DFT results

We ran rev-vdW-DF2 on a sheet of VPt2S3Se3 [Cm] (1 layer) (remark: doubtful: the smearing may have much effect on the result) and found that its net spin moment is 0.11 μB/atom.